ZrNiAl-type LaPdSn, r2SCAN structure by HSE06 → product ρλ of resistivity and mean free path (constant mean free path, along a) 72.0 ×10⁻¹⁶ Ω m², product ρλ of resistivity and mean free path (constant mean free path, along c) 25.5 ×10⁻¹⁶ Ω m², product ρλ of resistivity and mean free path (constant mean free path, from the conductivity's mean over directions) 44.8 ×10⁻¹⁶ Ω m²
Ni-Al compound Ni5Al3 (Cmmm), with the a axis shorter than b by r2SCAN + SOC (remark: not checked against measurements) → product ρλ of resistivity and mean free path (constant mean free path, along a) 10.7 ×10⁻¹⁶ Ω m², product ρλ of resistivity and mean free path (constant mean free path, along b) 18.4 ×10⁻¹⁶ Ω m², product ρλ of resistivity and mean free path (constant mean free path, along c) 11.0 ×10⁻¹⁶ Ω m², product ρλ of resistivity and mean free path (constant mean free path, averaged over directions) 12.6 ×10⁻¹⁶ Ω m²
yttrium rhodium silicide (Y2RhSi3) (P6_3/mmc), r2SCAN structure by r2SCAN + SOC → product ρλ of resistivity and mean free path (constant mean free path, along a) 34.0 ×10⁻¹⁶ Ω m², product ρλ of resistivity and mean free path (constant mean free path, along c) 26.1 ×10⁻¹⁶ Ω m², product ρλ of resistivity and mean free path (constant mean free path, from the conductivity's mean over directions) 30.8 ×10⁻¹⁶ Ω m²
palladium indium selenide (Pd5InSe) (P4/mmm), r2SCAN structure by HSE06 → product ρλ of resistivity and mean free path (constant mean free path, along a) 21.5 ×10⁻¹⁶ Ω m², product ρλ of resistivity and mean free path (constant mean free path, along c) 23.5 ×10⁻¹⁶ Ω m², product ρλ of resistivity and mean free path (constant mean free path, from the conductivity's mean over directions) 22.1 ×10⁻¹⁶ Ω m²
Ti3Pd5 (P4/mmm), r2SCAN structure by r2SCAN + SOC (remark: the lattice has imaginary phonons at 295 K in one or more functionals) → product ρλ of resistivity and mean free path (constant mean free path, along a) 11.2 ×10⁻¹⁶ Ω m², product ρλ of resistivity and mean free path (constant mean free path, along c) 30.8 ×10⁻¹⁶ Ω m², product ρλ of resistivity and mean free path (constant mean free path, from the conductivity's mean over directions) 14.2 ×10⁻¹⁶ Ω m²
B2 PdCu (Pm-3m) by PBEsol (remark: not checked against measurements) → product ρλ of resistivity and mean free path (constant mean free path) 8.64 ×10⁻¹⁶ Ω m²
Ca-Zn compound CaZn2 (Imma), r2SCAN structure, axes a < b < c by PBEsol → product ρλ of resistivity and mean free path (constant mean free path, along a) 13.5 ×10⁻¹⁶ Ω m², product ρλ of resistivity and mean free path (constant mean free path, along b) 15.9 ×10⁻¹⁶ Ω m², product ρλ of resistivity and mean free path (constant mean free path, along c) 14.7 ×10⁻¹⁶ Ω m², product ρλ of resistivity and mean free path (constant mean free path, from the conductivity's mean over directions) 14.6 ×10⁻¹⁶ Ω m²
D019 Al3Y (P63/mmc) by RPBE (remark: not checked against measurements) → product ρλ of resistivity and mean free path (constant mean free path, along a) 26.1 ×10⁻¹⁶ Ω m², product ρλ of resistivity and mean free path (constant mean free path, along c) 11.2 ×10⁻¹⁶ Ω m², product ρλ of resistivity and mean free path (constant mean free path, averaged over directions) 18.1 ×10⁻¹⁶ Ω m²